ordered Ge<sub>0.25</sub>Si<sub>0.75</sub>C [#156], +0.75% uniaxial strain along [0001]; GFN1-xTB (tight binding); electron effective mass: 0.60 m₀
Se<sub>5</sub>Te [#5], -2.4% biaxial strain in the (001) plane; PBE+D3(BJ); energy relative to the unstrained structure: 4.163 meV per atom; average in-plane stress (σ<sub>xx</sub> + σ<sub>yy</sub>)/2 (tensile > 0): -0.924 GPa